Simulation summary

Compound & Case & Theory & Remark & Result \\
\hline
amorphous SiO2 & reaction Si-O + HF → Si-F + H-O of one molecule with one Si-O bond, at the bond with the lowest transition state found & rev-vdW-DF2 on r2SCAN+rVV10 geometries & barely checked against measurements; a learned potential made the glass; probably about 0.2 eV too low, to judge by coupled cluster on molecules & activation barrier (from the molecule's lowest state beside the bond) 0.84 eV \\
dimerized Si(100)-(2×1) surface saturated with one H atom per dimer atom & reaction Si-H* + SiH3(NSi2H6) → Si-NSi2H6* + SiH4, 1.18 nm² supercell & ωB97M-V//r2SCAN+rVV10 & r2SCAN+rVV10 missed its lab check on barriers; the saddle covers only part of the step & activation barrier (from the adsorbed state) 1.74 eV; transition-state energy (relative to the separated reactants) 1.16 eV \\
otherwise clean Ge(001)-2×1 & reaction GeH2* → Ge* + H2(g) (elimination from an adsorbed fragment; the group's H leaves with one of its own H atoms) bridging neighbouring atoms of two dimers in one row (Ge and Ge), 2.56 nm² cell & r2SCAN+rVV10 & not checked against measurements; a higher saddle may lie on the way; other bonds change too; the surface rearranged as it relaxed & activation barrier 1.39 eV; reverse barrier (from the adsorbed products) 0.23 eV \\
β-Si3N4(0001) with 6.0 Si-H and 6.0 NH per nm² & reaction Si-H* + aniline → Si-NHPh* + H2, 1.50 nm² cell & optB88-vdW//r2SCAN+rVV10 & r2SCAN+rVV10 missed its lab check on barriers & activation barrier (from the adsorbed state) 2.39 eV; transition-state energy (relative to the separated reactants) 1.64 eV \\